DFT results

1. t-phase (P42/nmc) HfO₂ with an uncompensated O-vacancy concentration of 1.56% of O sites, Hf₃₂O₆₃ cell at its equilibrium lattice parameters: HSE06 on r2SCAN+rVV10 geometries (remark: not checked against measurements) highest filled level relative to the polar Pca21 phase's (aligned at the anions) 0.14 eV, lowest empty level relative to the polar Pca21 phase's (aligned at the anions) 0.01 eV